Crystal, Space group, Case, Functional, Activation energy for dissociative chemisorption of CO(g) (ML potential energies and geometries) [eV], "ΔE‡(CO* dissociation, MLIP//MLIP) [eV]"
MoNiP, Pnma, (210) surface, "PET-MAD (on structures that it relaxed, not DFT)", 1.25, 2.98